DFT results

We ran r2SCAN+rVV10 on palladium substituting for cadmium (Pd_Cd) in CdTe (remark: the spin is unsure) and found that its number of unpaired electrons (q = +1) is 3, its number of unpaired electrons (q = 0) is 2, its number of unpaired electrons (q = -1) is 1, its number of unpaired electrons (q = -2) is 0.0, its local magnetic moment on the Pd atom in charge state +1, within its PAW sphere is 0.84 μB and its local magnetic moment on the Pd atom in charge state 0, within its PAW sphere is 0.71 μB.